Calculated properties

rhombohedral BaHgF2Cl2 (space group #166) by BLYP -> CBM effective mass 0.97 mₑ
monoclinic CdHgIn2Al2O8 (space group #6), biaxially strained by -1.6% in the (001) plane by PBE -> CBM effective mass 0.19 mₑ
α-gallium phosphate by LDA -> CBM effective mass 0.52 mₑ
Ag2Cu2TeO6 (space group C2/m) by PBEsol (remark: doubtful) -> CBM effective mass 4.79 mₑ
SnGe2Si3N8 (space group Pm) by PBEsol -> CBM effective mass 0.37 mₑ
monoclinic In4Al2P5Sb (space group #6) by PBEsol (remark: doubtful: the gap is so narrow that the bands may be inverted) -> CBM effective mass 0.09 mₑ
AlTaO4 (space group Pbcn), +0.5% biaxial strain in the (001) plane by LDA -> CBM effective mass 0.85 mₑ
rhombohedral ZrSn3S8 (space group #166), -3% uniaxial deformation along [0001], cell otherwise fixed by PBE -> CBM effective mass 0.45 mₑ
tetragonal Pb2ScNbO6 (lead scandium niobate) (space group #123) by PBEsol (remark: doubtful) -> CBM effective mass 0.43 mₑ
monoclinic ScGaAl2O6 (space group #8) by PBEsol -> CBM effective mass 0.39 mₑ
rhombohedral BaSc2ZrO6 (space group #155) by r2SCAN -> CBM effective mass 0.74 mₑ
trigonal LaLuSc2O6 (space group #164) by LDA -> CBM effective mass 0.94 mₑ
rhombohedral ScBi2GaO6 (space group #146), in the ScBi2AlO6 lattice by PBEsol -> CBM effective mass 0.62 mₑ
M'-type yttrium tantalate, biaxially strained by +3% in the (100) plane by GLLB-SC -> CBM effective mass 2.43 mₑ
LuScTi2O7 (space group C2/c) by PBEsol (remark: doubtful) -> CBM effective mass 3.69 mₑ
chalcopyrite BeSiAs2 by GLLB-SC (remark: doubtful) -> CBM effective mass 0.33 mₑ
BiSbTe3, sheet, -3% biaxial strain in its plane by PBEsol -> CBM effective mass 0.11 mₑ
vacancy-ordered double perovskite Cs2TeCl6 (space group Fm-3m) by PBEsol -> CBM effective mass 0.62 mₑ
cubic perovskite calcium titanate by r2SCAN -> CBM effective mass 0.58 mₑ
tetragonal Hf3ZrO8 (space group #121) by PBEsol -> CBM effective mass 0.84 mₑ
orthorhombic Bi2Se3 (bismuth(III) selenide) (space group #62), biaxially strained by -1.5% in the (010) plane by PBE+D3(BJ) -> CBM effective mass 0.31 mₑ [measured: unstrained Bi2Se3 (R-3m): electron mass 0.16 m_e (density-of-states, from transport, extrapolated to band edge)]
spinel CdIn2O4 (space group Fd-3m) by r2SCAN -> CBM effective mass 0.18 mₑ
monoclinic InAl3P2As2 (space group #6) by PBE+D3(BJ) -> CBM effective mass 0.33 mₑ
trigonal Ga2PAs (space group #156), biaxially strained by +1.5% in the (0001) plane by PBEsol -> CBM effective mass 0.08 mₑ
orthorhombic WO3 (tungsten(VI) oxide) (space group #61) by PBE (remark: doubtful) -> CBM effective mass 0.40 mₑ [measured: WO3 (P21/c): electron mass 0.9 m_e (298 K, approximate value)]
monoclinic Ge4S2SeTe (space group #8) by PBE (remark: doubtful: the gap is so narrow that the bands may be inverted) -> CBM effective mass 0.12 mₑ
rhombohedral Mg2GeZnO4 (space group #160) by WC (remark: doubtful) -> CBM effective mass 0.28 mₑ
HfTiSi2O8 (space group I-4m2), +1.2% biaxial strain in the (001) plane by PBEsol (remark: doubtful) -> CBM effective mass 3.52 mₑ
TlPbI3 (space group Cmcm) by PBE -> CBM effective mass 0.37 mₑ
tetragonal TiSiC2 (space group #115) by rVV10 -> CBM effective mass 0.52 mₑ
orthorhombic Ba2ScTaO6 (space group #25), biaxially strained by -3% in the (010) plane by PBEsol (remark: doubtful) -> CBM effective mass 0.40 mₑ
rhombohedral GeSnSTe (space group #160) by PBE -> CBM effective mass 0.27 mₑ